Ga in bcc Mo at the Σ = 3 symmetric tilt boundary, GB plane (111), rotation axis [11̄0], area per solute atom of 0.69 nm²
functional: r²SCAN
remark: only its sign was checked against measurements
Rice-Wang strengthening energy per solute atom (positive = strengthening, negative = embrittling), solute left at its as-cleaved site: -0.04 eV
change in the Griffith work of interfacial separation due to the solute (solute left at the site where cleavage finds it): -0.01 J/m^2

In at the Ru/TiN coincidence phase boundary, (0001) plane of Ru against the Ti-terminated (111) plane of TiN, interfacial solute density of one atom per 1.01 nm², 16:13 surface cells in coincidence at 13.9°, TiN side strained by 0.3% and 0.3%
functional: RPBE
remark: the same calculation in r2SCAN missed its lab check; an idealized interface, with no sites tried inside the TiN; the conductor would break within itself first
Rice-Wang change in work of separation per solute atom, solute on the Ru fracture surface (negative if embrittling): -1.63 eV

Zn at the Σ3 (112)[1-10] symmetric tilt grain boundary in bcc W, one solute atom per 0.74 nm²
functional: RPBE
remark: only its sign in r2SCAN was checked against measurements
Rice-Wang strengthening energy per solute atom (positive = strengthening, negative = embrittling), solute left at its as-cleaved site: -1.33 eV

W impurity in the Σ17 (410)/[001] symmetrical tilt grain boundary of fcc Cu, area per solute atom of 0.79 nm²
functional: GGA-PBEsol
remark: only its sign in r2SCAN was checked against measurements
Rice-Wang change in work of separation per solute atom, solute at its most stable site on either fracture surface (negative if embrittling): 0.29 eV

Mo substituting for Cu at the (112)[1-10] symmetric tilt grain boundary in θ-CuAl2, one solute atom per 0.83 nm²
functional: RPBE
remark: not checked against measurements; the fracture surfaces are metastable
Rice-Wang strengthening energy per solute atom (positive = strengthening, negative = embrittling), solute left at its as-cleaved site: 0.89 eV